Computed values

Task: estimate the BEEF-vdW result for AlB2-type ZrB2 (space group P6/mmm).
Answer: theoretical band-gap energy 0.00 eV

Q: What does HSE06 hybrid DFT give for Na1 O1 Sb1 Sr2 (space group P4/mmm)?
A: The theoretical band-gap energy is 1.03 eV.

As measured, InS (Pnnm) has a band gap of 1.9 eV (orthorhombic).
Task: estimate the SG4 result for InS (space group Pnnm) (remark: doubtful: it relaxed to a cell whose proportions differ from the given one's by over 8%).
Answer: theoretical band-gap energy 0.63 eV

Q: What does DFT (PBEsol) give for CdY2PbO6 (space group R3)?
A: The theoretical band-gap energy is 1.54 eV.